{"compound": "bare Cu(111) slab", "system": "full inhibitor layer of diethyl disulfide (bound by Et2S2 → 2 C2H5S*), 1.48 nm² slab cell, inhibitor loading 2.7 molecules/nm²", "method": "r2SCAN+rVV10", "electronic work function (eWF) [eV]": 3.31}
{"compound": "clean TiN (100) facet", "system": "full inhibitor layer of pinacolborane (bound by HBpin → HBpin*), 1.78 nm² slab cell, inhibitor loading 2.2 molecules/nm²", "method": "r2SCAN+rVV10", "remark": "its electronic state is in doubt", "electronic work function (eWF) [eV]": 2.29}
{"compound": "bare W(110) slab", "system": "inhibitor layer of benzenethiol (bound by PhSH → C6H5S* + ½ H2), 1.48 nm² slab cell, inhibitor loading 0.7 molecules/nm²", "method": "r2SCAN+rVV10", "electronic work function (eWF) [eV]": 4.34}
{"compound": "bare Ir(111) slab", "system": "full inhibitor layer of butanethiol (bound by BuSH → C4H9S* + ½ H2), 1.59 nm² slab cell, inhibitor loading 5.7 molecules/nm²", "method": "r2SCAN+rVV10", "electronic work function (eWF) [eV]": 3.22}
{"compound": "0.25 ML O(hcp)/Ru(0001) in the (2×2) phase", "system": "1.76 nm² supercell", "method": "r2SCAN+rVV10", "electronic work function (eWF) [eV]": 5.29}
{"compound": "bare Rh(111) slab", "system": "inhibitor layer of butanethiol (bound by BuSH → C4H9S* + ½ H2), 0.99 nm² slab cell, inhibitor loading 1.0 molecules/nm²", "method": "r2SCAN+rVV10", "electronic work function (eWF) [eV]": 4.23}
{"compound": "bare cubic TaN(100), distorted", "system": "full inhibitor layer of acetic acid (bound by AcOH → C2H3O2* + ½ H2), 1.54 nm² cell, 5.2 molecules per nm²", "method": "r2SCAN+rVV10", "remark": "its electronic state is in doubt; r2SCAN+rVV10's magnetism here may be an artefact", "electronic work function (eWF) [eV]": 2.17}